Simulation summary

According to HSE06 on r2SCAN+rVV10 geometries, P42/nmc-phase Hf0.25Zr0.75O2 whose cation sites are 6.25% Y and whose O sites are 1.56% vacant, the vacancies compensating the dopant (stress-free, one quasi-random Zr23Hf7Y2O63 cell) (remark: not checked against measurements) has a calculated bandgap (counting any defect levels) of 5.72 eV.
According to rev-vdW-DF2, BP on WSSe (S-W-Se from the bottom) in AbA Ca stacking (sites lettered from the bottom, anions in capitals, strained to a common lattice) (remark: not checked against measurements) has a calculated bandgap of 0.70 eV.
According to HSE06, tetragonal (P42/nmc) HfO2 co-doped with Al on 3.12% and Sc on 3.12% of the cation sites, with compensating vacancies on 1.56% of the O sites (stress-free, one quasi-random Hf30AlScO63 cell) (remark: not checked against measurements; the tetragonal cell is distorted, and is tetragonal only on average) has a calculated bandgap (counting any defect levels) of 6.05 eV.
According to HSE06 on r2SCAN+rVV10 geometries, monolayer PtSe2 on a polar monolayer of CuBiP2Se6 (√3×√3 on 1×1 cells, rotated by 30°, the polar layer strained to fit, the polar layer's dipole towards PtSe2, which lies on its side with the Cu) (remark: not checked against measurements) has a calculated bandgap of 1.73 eV.
According to HSE06 on r2SCAN+rVV10 geometries, HfO2:(Mg,Ta) in the polar Pca2₁ phase, on 3.12% and 6.25% of cation sites respectively (stress-free, one quasi-random Hf29Ta2MgO64 cell, lowest unconstrained path found for polarization reversal in 32 formula units) has a calculated bandgap (at the transition state) of 5.41 eV.
At the DD-PBE0 on r2SCAN+rVV10 geometries level, (Bi, Li) co-doped BaTiO3 perovskite (1 Bi and 1 Li on Ba sites per 8 f.u.) (lowest arrangement found, stress-free, space group P4mm) (remark: not checked against measurements) shows a calculated bandgap of 3.46 eV.
At the HSE06 on r2SCAN+rVV10 geometries level, polar orthorhombic (Pca21) Hf0.5Zr0.5O2 with La on 6.25% of the cation sites and Ta on 6.25% of the cation sites ((001) film at -2% biaxial strain, one quasi-random Hf14Zr14La2Ta2O64 cell, uniform polarization reversal with the polar and spacer layers swapping roles) shows a calculated bandgap (at the transition state) of 5.40 eV.
According to G0W0@PBEsol on r2SCAN+rVV10 geometries, BaTiO3 perovskite ((001) film clamped to the lattice of LaNiO3, space group P4mm) (remark: not checked against measurements) has a calculated bandgap of 4.00 eV.
At the HSE06 on r2SCAN+rVV10 geometries level, Hf0.5Zr0.5O2:(Si,Ce) in the polar Pca2₁ phase, on 3.12% and 3.12% of cation sites respectively (stress-free, one quasi-random Hf15Zr15SiCeO64 cell) (remark: not checked against measurements) shows a calculated bandgap (counting any defect levels) of 3.96 eV.
According to r2SCAN+rVV10, perovskite BaTiO3 with 1 Mg for Ti and 2 La for Ba in 8 formula units (lowest arrangement found, stress-free, space group Cm) (remark: not checked against measurements) has a calculated bandgap of 2.61 eV.
According to HSE06 on r2SCAN+rVV10 geometries, 1L-NbOI2 (NbOI2-type) (at +1% biaxial strain, relaxed from a polar start) (remark: not checked against measurements) has a calculated bandgap of 1.85 eV.
At the HSE06 on r2SCAN+rVV10 geometries level, HfO2:(Mg,Nb) in the polar Pca2₁ phase, on 3.12% and 6.25% of cation sites respectively (stress-free, one quasi-random Hf29Nb2MgO64 cell, uniform polarization reversal with oxygen crossing the cation planes, through Pbcm) shows a calculated bandgap (at the transition state) of 4.73 eV.
At the optB86b-vdW level, a bilayer of WSiGeN4 (N-Ge-N-W-N-Si-N from the bottom) on MoSi2N4 in AbBcBbA CbBaBbC stacking (sites lettered from the bottom, anions in capitals, strained to a common lattice) (remark: not checked against measurements) shows a calculated bandgap of 1.54 eV.
At the HSE06 on r2SCAN+rVV10 geometries level, an α-In2Se3-type monolayer of AlGaSe3 (Se-Al-Se-Ga-Se from the bottom) (the polar form is the one with its fourfold metal below, in the reversed form with its fourfold metal above, on the polar form's lattice) (remark: not checked against measurements) shows a calculated bandgap of 2.03 eV.
According to HSE06 on r2SCAN+rVV10 geometries, polar orthorhombic (Pca21) Hf0.5Zr0.5O2 with Ti on 12.5% of the cation sites ((111) film at 0% biaxial strain, one quasi-random Hf14Zr14Ti4O64 cell, uniform polarization reversal through the tetragonal structure) (remark: the tetragonal structure is distorted) has a calculated bandgap (at the transition state) of 4.66 eV.
At the HSE06 on r2SCAN+rVV10 geometries level, Hf0.5Zr0.5O2 (polar orthorhombic, No. 29) doped with La on 3.12% of cation sites and F on 1.56% of anion sites (stress-free, one quasi-random Zr16Hf15LaO63F cell, uniform polarization reversal with the polar and spacer layers swapping roles) (remark: another path to the same state is lower) shows a calculated bandgap (at the transition state) of 6.16 eV.
At the rev-vdW-DF2 with spin-orbit coupling level, a bilayer of H-WSTe (S-W-Te from the bottom) in AbA BcB stacking (sites lettered from the bottom, anions in capitals) (remark: not checked against measurements; rough, as the gap is nearly or fully closed) shows a calculated bandgap of 0.04 eV.
According to HSE06 on r2SCAN+rVV10 geometries, polar orthorhombic (Pca21) Hf0.5Zr0.5O2 with La on 12.5% of the cation sites and compensating vacancies on 3.12% of the O sites (clamped to the polar phase's (001) plane at +2% biaxial strain, in its own lowest orientation, one quasi-random Hf14Zr14La4O62 cell) (remark: not checked against measurements; the best-oriented polar phase is strongly distorted) has a calculated bandgap (counting any defect levels) of 5.30 eV.
According to HSE06 on r2SCAN+rVV10 geometries, oxygen-deficient ferroelectric o-phase ZrO2 (Pca2_1), uncompensated, O-site vacancy fraction 3.12% ((111) film at -2% biaxial strain, Zr32O62 cell, uniform polarization reversal with oxygen crossing the cation planes, through Pbcm) has a calculated bandgap (at the transition state) of 2.54 eV.
According to HSE06 on r2SCAN+rVV10 geometries, zinc blende ZnO with S on 4.17% of the anion sites (stress-free, Zn48O46S2 cell) (remark: this method missed its lab check) has a calculated bandgap (counting any defect levels) of 2.36 eV.
At the HSE06 on r2SCAN+rVV10 geometries level, Hf0.5Zr0.5O2 in the centrosymmetric orthorhombic Pbcn structure with aluminum substituting for 6.25% of the cations and hydrogen for 3.12% of the anions (stress-free, one quasi-random Hf15Zr15Al2O62H2 cell) (remark: not checked against measurements) shows a calculated bandgap (counting any defect levels) of 5.84 eV.
At the r2SCAN level, ferroelectric orthorhombic HfO2 (space group Pca21) with 1.56% of the anion sites occupied by Se (stress-free, Hf32O63Se cell) (remark: not checked against measurements) shows a calculated bandgap (counting any defect levels) of 3.71 eV.
At the HSE06 on r2SCAN+rVV10 geometries level, tetragonal ZrO2:Sn (P42/nmc, Sn at 6.25% of cations) (clamped to the polar phase's (111) plane at 0% biaxial strain, in its own lowest orientation, one quasi-random Zr30Sn2O64 cell) (remark: not checked against measurements) shows a calculated bandgap (counting any defect levels) of 5.72 eV.
At the PBEsol level, ZB GaN containing 4.17% calcium and 4.17% germanium (cation basis) (stress-free, one quasi-random Ga44Ca2Ge2N48 cell) (remark: the same calculation in HSE06 missed its lab check) shows a calculated bandgap (counting any defect levels) of 1.13 eV.
According to HSE06 on r2SCAN+rVV10 geometries, Pbcn-phase Hf0.75Zr0.25O2 with Ga substituting 12.5% of the cations, compensated by O vacancies at 3.12% of O sites (stress-free, one quasi-random Hf21Zr7Ga4O62 cell) (remark: not checked against measurements) has a calculated bandgap (counting any defect levels) of 5.41 eV.
According to HSE06 on r2SCAN+rVV10 geometries, zinc and titanium co-doped GaN, hexagonal BN-like polymorph with planarity enforced, 8.33% and 8.33% of cation sites respectively (clamped to the wurtzite phase's (0001) plane at +2% biaxial strain, one quasi-random Ga40Zn4Ti4N48 cell) (remark: this method missed its lab check) has a calculated bandgap (counting any defect levels) of 2.81 eV.
According to r2SCAN+rVV10, layered hexagonal ZnS doped with 33.3 cat% Ca, held flat (stress-free, one quasi-random Zn32Ca16S48 cell) (remark: the same calculation in HSE06 missed its lab check) has a calculated bandgap (counting any defect levels) of 2.32 eV.
According to r2SCAN+rVV10, rock salt-type ZnO:Co (4.17% of cations) (stress-free, one quasi-random Zn46Co2O48 cell) (remark: the same calculation in HSE06 missed its lab check) has a calculated bandgap (counting any defect levels) of 0.79 eV.
At the r2SCAN level, O-deficient, Zn-doped monoclinic Hf0.5Zr0.5O2 (P21/c), 3.12% of cation sites holding Zn and 1.56% of O sites empty for charge neutrality (clamped to the polar phase's (111) plane at +2% biaxial strain, in its own lowest orientation, one quasi-random Zr16Hf15ZnO63 cell) (remark: not checked against measurements) shows a calculated bandgap (counting any defect levels) of 4.07 eV.
According to HSE06 on r2SCAN+rVV10 geometries, O-deficient, Tm-doped monoclinic ZrO2 (P21/c), 18.8% of cation sites holding Tm and 4.69% of O sites empty for charge neutrality (stress-free, one quasi-random Zr26Tm6O61 cell) (remark: not checked against measurements; the monoclinic phase is strongly distorted; 4f levels left out) has a calculated bandgap (counting any defect levels) of 5.27 eV.
According to HSE06 on r2SCAN+rVV10 geometries, a bilayer of α-In2Se3-type In2Te3 (fourfold side down) in AbBcA CbBaC stacking (sites lettered from the bottom, anions in capitals) (remark: not checked against measurements; a layer's own planes slip at some shifts, so it may keep its form only by symmetry) has a calculated bandgap of 0.31 eV.
According to r2SCAN+rVV10, zinc and tin co-doped GaN, hexagonal BN-like polymorph with planarity enforced, 25% and 25% of cation sites respectively (stress-free, one quasi-random Ga24Zn12Sn12N48 cell) (remark: the same calculation in HSE06 missed its lab check) has a calculated bandgap (counting any defect levels) of 0.26 eV.